{"compound": "Ca₃NiGa₃", "space_group": "P1̄, triclinic", "system": "Pd replacing Ni (Pd_{Ni}), 1 in 4", "method": "PBEsol", "ΔE_sub [eV]": -0.90}